Calculated properties

pristine Pt(111), reaction Ru(tmm)(CO)3 → Ru(tmm)(CO)2* + CO* (Ru(tmm)(CO)3 = tricarbonyl(trimethylenemethane)ruthenium) at a full inhibitor layer of trimethoxy(propyl)silane (bound by Si(nPr)(OMe)3 → SiC6H15O3* + ½ H2; 1.8 per nm²), 1.67 nm² periodic slab model; optB88-vdW//r2SCAN+rVV10 (remark: not checked against measurements; from a constrained structure, not a true saddle; the inhibitors move aside, over an unknown barrier; the top may be a constrained point on the way into the layer); saddle-point energy relative to the isolated reactants: -0.74 eV; inhibitor-induced shift in transition-state energy (inhibited minus uninhibited surface, each at its best site): 2.28 eV
bare W(110), reaction Hf(NEtMe)4 → C12H31HfN4* + H* (by C-H scission; Hf(NEtMe)4 = tetrakis(ethylmethylamido)hafnium) at a full inhibitor layer of bis(dimethylamino)dimethylsilane (bound by SiMe2(NMe2)2 → SiC4H12N* + C2H6N*; 1.3 per nm²), 1.48 nm² cell; rev-vdW-DF2//r2SCAN+rVV10 (remark: not checked against measurements; an unconfirmed saddle); saddle-point energy relative to the isolated reactants: 1.02 eV; barrier height measured from the adsorbed state: 1.75 eV; inhibitor-induced shift in transition-state energy (inhibited minus uninhibited surface, each at its best site): 3.84 eV
amorphous TiO2 with 4.1 OH per nm², reaction O-H* + MoCl5 → O-MoCl4* + HCl at a full inhibitor layer of butanethiol (bound by BuSH + OH* → C4H9S* + H2O; 2.7 per nm²), less one molecule per cell,, 1.46 nm² cell; rev-vdW-DF2//r2SCAN+rVV10 (remark: not checked against measurements; from a constrained structure, not a true saddle; one patch of a glass that a learned potential made; the true top may be higher); saddle-point energy relative to the isolated reactants: -0.26 eV; barrier height measured from the adsorbed state: 1.38 eV; inhibitor-induced shift in transition-state energy (inhibited minus uninhibited surface, each at its best site): 0.45 eV
pristine Cu(111), reaction Hf(NMe2)4 → Hf(NMe2)3* + NMe2* (Hf(NMe2)4 = tetrakis(dimethylamido)hafnium) at a full inhibitor layer of pyridine (bound by pyridine → C5H4N* + ½ H2; 4.7 per nm²), less one molecule per cell,, 1.48 nm² periodic slab model; optB88-vdW//r2SCAN+rVV10 (remark: not checked against measurements; from a constrained structure, not a true saddle; the inhibitors move aside, over an unknown barrier); saddle-point energy relative to the isolated reactants: 1.73 eV; barrier height measured from the adsorbed state: 2.90 eV
a-Al2O3 with a surface OH coverage of 7.2 per nm², reaction [C4H10O3P]* + Mo(PhEt)2 → [C4H10O3P]Mo(PhEt)* + PhEt (Mo(PhEt)2 = bis(ethylbenzene)molybdenum) at a full inhibitor layer of butylphosphonic acid (bound by BuPO3H2 + OH* → PC4H10O3* + H2O; 5.4 per nm²), less one molecule per cell,, 1.11 nm² periodic slab model; HSE06-D3(BJ)//r2SCAN+rVV10 (remark: not checked against measurements; from a constrained structure, not a true saddle; one patch of a glass that a learned potential made; the products lie above the transition state; the reference layer relaxed to a lower form; the slab has a lower form); saddle-point energy relative to the isolated reactants: 1.74 eV
amorphous SiO2 with 4.1 OH per nm², reaction O-[C3H9Si]* + TaCl5 → O-TaCl4* + [C3H9Si]Cl at a full inhibitor layer of (dimethylamino)trimethylsilane (bound by SiMe3(NMe2) + H* → SiC3H9* + C2H7N; 2.8 per nm²), less one molecule per cell,, 1.45 nm² cell; HSE06-D3(BJ)//r2SCAN+rVV10 (remark: not checked against measurements; one patch of a glass that a learned potential made; the slab has a lower form); saddle-point energy relative to the isolated reactants: 0.88 eV; barrier height measured from the adsorbed state: 1.82 eV; reaction energy to the adsorbed products, relative to the separated reactants: -0.31 eV; reaction energy from the separated reactants to the separated products: -0.46 eV
pristine Mo(110), reaction MoCl5 → MoCl4* + Cl* at a full inhibitor layer of 1-octanethiol (bound by OctSH → C8H17S* + ½ H2; 5.9 per nm²), less one molecule per cell,, 1.54 nm² periodic slab model; r2SCAN+rVV10 (remark: not checked against measurements; the inhibitors move aside, over an unknown barrier; the reference layer relaxed to a lower form; the top may be a constrained point on the way into the layer); saddle-point energy relative to the isolated reactants: -0.54 eV
bare TiN(100), reaction Ru(PhEt)(Et-chd) → Ru(PhEt)* + Et-chd* (Ru(PhEt)(Et-chd) = (1-ethyl-1,4-cyclohexadiene)(ethylbenzene)ruthenium) at a full inhibitor layer of trimethoxy(propyl)silane (bound by Si(nPr)(OMe)3 → SiC5H13O2* + CH3O*; 1.7 per nm²), 1.78 nm² cell; r2SCAN+rVV10 (remark: not checked against measurements; from a constrained structure, not a true saddle; its electronic state is in doubt); saddle-point energy relative to the isolated reactants: 3.58 eV; barrier height measured from the adsorbed state: 4.28 eV; inhibitor-induced shift in transition-state energy (inhibited minus uninhibited surface, each at its best site): 3.48 eV
pristine Ru(0001), reaction HfCp2Me2 → C12H15Hf* + H* (by C-H scission; HfCp2Me2 = bis(cyclopentadienyl)dimethylhafnium) at a full inhibitor layer of pyridine (bound by pyridine → pyridine*; 2.5 per nm²), 1.57 nm² periodic slab model; r2SCAN+rVV10 (remark: not checked against measurements; the inhibitors move aside, over an unknown barrier); saddle-point energy relative to the isolated reactants: 0.90 eV; barrier height measured from the adsorbed state: 1.72 eV; inhibitor-induced shift in transition-state energy (inhibited minus uninhibited surface, each at its best site): 2.29 eV; reaction energy to the adsorbed products, relative to the separated reactants: -0.45 eV
a-Si3N4 with an areal density of 4.3 per nm² for NH2 and 4.3 per nm² for NH, reaction [C5H7O2]* + Mo(CO)6 → [C5H7O2]Mo(CO)5* + CO at a full inhibitor layer of acetylacetone (enol) (bound by Hacac + NH2* → C5H7O2* + NH3; 3.4 per nm²), 1.16 nm² periodic slab model; r2SCAN+rVV10 (remark: not checked against measurements; its edge-sharing tetrahedra may be unusually reactive; one patch of a glass that a learned potential made; the slab has a lower form); saddle-point energy relative to the isolated reactants: 0.65 eV; barrier height measured from the adsorbed state: 1.16 eV; reaction energy to the adsorbed products, relative to the separated reactants: 0.30 eV; reaction energy from the separated reactants to the separated products: 0.29 eV
a-SiO_x with x = 1.75 (simulation cell: Si40O70), reaction Si-O + NH3 → Si-NH2 + H-O of one molecule with one Si-O bond, one typical 1.63 Å bond, attacked Si coordination: 3 O + 1 Si, leaving O coordination: 2 Si, angle at leaving O: 147°; PBE0-D3(BJ) on r2SCAN+rVV10 geometries (remark: barely checked against measurements; the glass is a bond-switching model; probably about 0.2 eV too low, to judge by coupled cluster on molecules; the attacked bond doesn't fully break); ETS (vs. free gas + empty glass): 1.95 eV
hydroxylated monoclinic ZrO2(-111) with 4.5 bridging OH nm⁻², reaction O-H* + Ru(EtCp)2 → O-Ru(EtCp)* + EtCpH (Ru(EtCp)2 = bis(ethylcyclopentadienyl)ruthenium) at a full inhibitor layer of 3-hexyne (bound by hexyne + H* → C6H11*; 3.0 per nm²), less one molecule per cell,, 1.33 nm² periodic slab model; rev-vdW-DF2//r2SCAN+rVV10 (remark: not checked against measurements; the reference layer relaxed to a lower form); saddle-point energy relative to the isolated reactants: 1.39 eV; barrier height measured from the adsorbed state: 2.02 eV; inhibitor-induced shift in transition-state energy (inhibited minus uninhibited surface, each at its best site): 0.51 eV; reaction energy to the adsorbed products, relative to the separated reactants: 1.28 eV; reaction energy from the separated reactants to the separated products: 2.31 eV
a-HfO2 with a surface OH coverage of 6.7 per nm², reaction [C5H7O2]* + HfCl4 → Cl* + [C5H7O2]HfCl3* at a full inhibitor layer of acetylacetone (enol) (bound by Hacac + OH* → C5H7O2* + H2O; 3.3 per nm²), 1.19 nm² periodic slab model; ωB97M-V//r2SCAN+rVV10 (remark: not checked against measurements; one patch of a glass that a learned potential made; the top may be a constrained point on the way into the layer); saddle-point energy relative to the isolated reactants: -0.70 eV
amorphous Ta2O5 with 4.7 OH per nm², reaction O-H* + Ru(EtCp)2 → O-Ru(EtCp)* + EtCpH (Ru(EtCp)2 = bis(ethylcyclopentadienyl)ruthenium) at a full inhibitor layer of (dimethylamino)trimethylsilane (bound by SiMe3(NMe2) + H* → SiC3H9* + C2H7N; 3.9 per nm²), less one molecule per cell,, 1.27 nm² cell; ωB97M-V//r2SCAN+rVV10 (remark: not checked against measurements; one patch of a glass that a learned potential made; the slab has a lower form); saddle-point energy relative to the isolated reactants: 1.90 eV; inhibitor-induced shift in transition-state energy (inhibited minus uninhibited surface, each at its best site): 1.65 eV; reaction energy to the adsorbed products, relative to the separated reactants: 1.23 eV; reaction energy from the separated reactants to the separated products: 2.06 eV
amorphous MoO3 with an OH density of 4.1 nm⁻², as a model of native Mo oxide, reaction [C4H9S]* + MoCl5 → Cl* + [C4H9S]MoCl4 at a full inhibitor layer of butanethiol (bound by BuSH + OH* → C4H9S* + H2O; 4.1 per nm²), 1.46 nm² periodic slab model; r2SCAN+rVV10 (remark: not checked against measurements; a lower path may exist; from a constrained structure, not a true saddle; one patch of a glass that a learned potential made); saddle-point energy relative to the isolated reactants: 0.56 eV; barrier height measured from the adsorbed state: 1.30 eV
a-InGaZnO4 with a surface OH coverage of 6.9 per nm², reaction O-[C3H9Si]* + Hf(NMe2)4 → O-Hf(NMe2)3* + [C3H9Si]NMe2 (Hf(NMe2)4 = tetrakis(dimethylamido)hafnium) at a full inhibitor layer of (dimethylamino)trimethylsilane (bound by SiMe3(NMe2) + H* → SiC3H9* + C2H7N; 3.4 per nm²), 1.16 nm² periodic slab model; rev-vdW-DF2//r2SCAN+rVV10 (remark: not checked against measurements; from a constrained structure, not a true saddle; one patch of a glass that a learned potential made; the slab has a lower form); saddle-point energy relative to the isolated reactants: 2.20 eV; barrier height measured from the adsorbed state: 2.76 eV
Cu2O(100) with 5.6 bridging OH/nm² (model of native copper oxide), reaction [C5H7O2]* + Ru(tmm)(CO)3 → [C5H7O2]Ru(tmm)(CO)2* + CO (Ru(tmm)(CO)3 = tricarbonyl(trimethylenemethane)ruthenium) at a full inhibitor layer of acetylacetone (enol) (bound by Hacac + OH* → C5H7O2* + H2O; 2.8 per nm²), 1.43 nm² periodic slab model; HSE06-D3(BJ)//r2SCAN+rVV10 (remark: not checked against measurements; an unconfirmed saddle); saddle-point energy relative to the isolated reactants: 1.81 eV; barrier height measured from the adsorbed state: 2.25 eV
native oxide of tungsten, modeled as amorphous WO3 with 4.1 OH per nm², reaction O-H* + MoO2Cl2 → O-MoO2Cl* + HCl at a full inhibitor layer of (dimethylamino)trimethylsilane (bound by SiMe3(NMe2) + H* → SiC3H9* + C2H7N; 2.7 per nm²), 1.46 nm² periodic slab model; HSE06-D3(BJ)//r2SCAN+rVV10 (remark: not checked against measurements; from a constrained structure, not a true saddle; one patch of a glass that a learned potential made; the products lie above the transition state); saddle-point energy relative to the isolated reactants: 0.90 eV; inhibitor-induced shift in transition-state energy (inhibited minus uninhibited surface, each at its best site): 1.22 eV